1. CaPd5 (P6/mmm, #191): r2SCAN unscreened plasma frequency 4.92 eV, root-mean-square Fermi velocity 4.37 ×10⁵ m/s, resistivity–mean free path product (ρλ) 9.69 ×10⁻¹⁶ Ω m², lowest free-carrier plasma energy 4.50 eV, maximum Drude plasma frequency 5.68 eV, resistivity × MFP along the best axis 6.81 ×10⁻¹⁶ Ω m²
2. La2YCoIn (P4/mmm, #123): r2SCAN unscreened plasma frequency 3.62 eV, root-mean-square Fermi velocity 4.04 ×10⁵ m/s, resistivity–mean free path product (ρλ) 16.2 ×10⁻¹⁶ Ω m², lowest free-carrier plasma energy 2.72 eV, maximum Drude plasma frequency 4.00 eV, resistivity × MFP along the best axis 13.6 ×10⁻¹⁶ Ω m²
3. Ca3Ag3Zn8 (Immm, #71): r2SCAN unscreened plasma frequency 4.77 eV, root-mean-square Fermi velocity 6.28 ×10⁵ m/s, resistivity–mean free path product (ρλ) 14.8 ×10⁻¹⁶ Ω m², lowest free-carrier plasma energy 4.31 eV, maximum Drude plasma frequency 5.42 eV, resistivity × MFP along the best axis 11.6 ×10⁻¹⁶ Ω m²
4. Hf2Pd2Cu2InGa (P-4m2, #115): r2SCAN unscreened plasma frequency 4.09 eV, root-mean-square Fermi velocity 5.56 ×10⁵ m/s, resistivity–mean free path product (ρλ) 17.0 ×10⁻¹⁶ Ω m², lowest free-carrier plasma energy 3.84 eV, maximum Drude plasma frequency 4.21 eV, resistivity × MFP along the best axis 16.1 ×10⁻¹⁶ Ω m²
5. NbV4Sn (F-43m, #216): r2SCAN unscreened plasma frequency 3.42 eV, root-mean-square Fermi velocity 2.20 ×10⁵ m/s, resistivity–mean free path product (ρλ) 10.6 ×10⁻¹⁶ Ω m², transport spin polarisation -15 %
6. MgAg8Ga6 (R-3): r2SCAN unscreened plasma frequency 5.31 eV, root-mean-square Fermi velocity 8.00 ×10⁵ m/s, resistivity–mean free path product (ρλ) 14.7 ×10⁻¹⁶ Ω m², lowest free-carrier plasma energy 5.11 eV, maximum Drude plasma frequency 5.41 eV, resistivity × MFP along the best axis 14.3 ×10⁻¹⁶ Ω m²
7. HfMnSi (P4/nmm): r2SCAN unscreened plasma frequency 2.99 eV, root-mean-square Fermi velocity 3.21 ×10⁵ m/s, resistivity–mean free path product (ρλ) 18.8 ×10⁻¹⁶ Ω m², lowest free-carrier plasma energy 1.85 eV, maximum Drude plasma frequency 3.42 eV, resistivity × MFP along the best axis 14.6 ×10⁻¹⁶ Ω m²
8. Ba5Ag6 (Cmmm, #65): r2SCAN unscreened plasma frequency 2.76 eV, root-mean-square Fermi velocity 4.09 ×10⁵ m/s, resistivity–mean free path product (ρλ) 29.1 ×10⁻¹⁶ Ω m², lowest free-carrier plasma energy 2.11 eV, maximum Drude plasma frequency 3.30 eV, resistivity × MFP along the best axis 22.4 ×10⁻¹⁶ Ω m²